Calculated properties

single bismuth adatom at the B-type step edge, with its triangular microfacet, on iridium (111) / GGA-PBEsol (remark: the same calculation in r2SCAN+rVV10 missed its lab check on barriers) / activation energy for adatom hopping on the upper terrace 0.245 eV / energy barrier for hops parallel to the step, at its lower edge 0.630 eV / activation energy for hopping down over the step edge, starting at the upper edge 0.612 eV / Ehrlich–Schwoebel barrier for hopping (step-descent saddle energy minus terrace saddle energy) 0.186 eV